TiBrCl (P4/nmm) | SevenNet-l3i5 (machine-learned potential) | formation energy per atom -0.90 eV per atom
Nb6CN2 (P-31c) | DFT (PBEsol) | formation energy per atom -0.95 eV per atom
Pb2SSe (R-3m) | DFT-LDA | formation energy per atom -0.56 eV per atom
WPdGe (P4/nmm) | PET-OMAD-S (machine-learned potential) | formation energy per atom -0.04 eV per atom